Computed values

With GGA-PBE, we obtain for fcc Cu (-0.75% biaxial strain in the (001) plane) a density of states within about 0.2 eV of the Fermi level of 0.303 states/eV per atom, a mean Fermi velocity of 10.92 10⁵ m/s, a Drude plasma energy (mean over directions) of 8.957 eV, a Drude plasma energy (in the basal plane) of 8.955 eV, a Drude plasma energy (along c) of 8.962 eV and a resistivity times mean free path, ρλ (mean over directions) of 6.733 10⁻¹⁶ Ω m². In experiments on unstrained Cu (Fm-3m), the plasma energy is 9.3 eV (bulk), the plasma energy is 8.88 eV (Drude fit to measured dielectric function) and the plasma energy is 9.3 eV (optical constants).
Calculations on MgGeN2 (R-3m) with SCAN (remark: doubtful: it includes the strain energy of another functional's geometry) yield an energy of formation of -0.49 eV/atom.